Simulation summary

In the lab, AuSn (P63/mmc) shows a band gap of 0 eV (B8_1, a metal, no gap).
Q: What does optB86b-vdW give for delta-AuSn (P63/mmc, hexagonal)?
A: The calculated band gap is 0.00 eV.

Task: estimate the GFN1-xTB (tight binding) result for WNbSSe3 (P3m1) (remark: doubtful: it relaxed to a cell whose proportions differ from the given one's by over 8%).
Answer: density of states within about 0.2 eV of the Fermi level 0.805 states/eV per atom

Task: estimate the GW (G0W0 from PBE) result for tetragonal PbTiO3.
Answer: calculated band gap 3.23 eV

Q: What does SevenNet-0 (machine-learned potential) give for Rb2TeBrF6 (Fm-3m, cubic)?
A: The lowest optical phonon at the zone centre (negative if imaginary) is -86.93 cm⁻¹.

Task: estimate the DFT (LDA) result for Pd3Ir3GeSi2 (P-6).
Answer: calculated band gap 0.00 eV

Q: What does PET-OMat-S (machine-learned potential) give for In2GaAl3N6 (Cm, monoclinic)?
A: The lowest optical phonon at the zone centre (negative if imaginary) is 95.68 cm⁻¹.

Task: estimate the DFT (r2SCAN) result for Cd3Mn2O7 (I4/mmm, tetragonal).
Answer: calculated gap between filled and empty bands at the mesh's k-points, which can be wider than the band gap (0 if under 0.1 eV) 0.91 eV

Task: estimate the rSCAN result for spinel Co3O4 (ε_biax = +1.5% in the (001) plane) (remark: doubtful).
Answer: calculated band gap 0.00 eV

Q: What does r²SCAN+rVV10 give for BeBrCl (Pbam, orthorhombic) (uniaxially strained by -2% along [001])?
A: The hole mass (harmonic mean over directions) is 2.052 m_e, the energy relative to the unstrained cell is 1.993 meV/atom and the uniaxial stress, positive in tension is -1.198 GPa.

Task: estimate the GFN1-xTB (tight binding) result for ZrSi7C8 (P3m1, trigonal) (remark: without LO-TO splitting).
Answer: highest zone-center phonon frequency 834 cm-1

Q: What does DFT-PBEsol give for Fe4Co (Fmmm, orthorhombic) (uniaxially strained by +3% along [100])?
A: The calculated band gap is 0.00 eV.

Q: What does SevenNet-l3i5 (machine-learned potential) give for chalcopyrite MgSiP2 (I-42d, tetragonal)?
A: The shear modulus (Hill average) is 28.81 GPa, the Young's modulus (Hill average) is 75.93 GPa, the elastic constant C11 is 103.3 GPa, the elastic constant C12 is 53.95 GPa, the elastic constant C13 is 58.27 GPa and the elastic constant C33 is 81.21 GPa.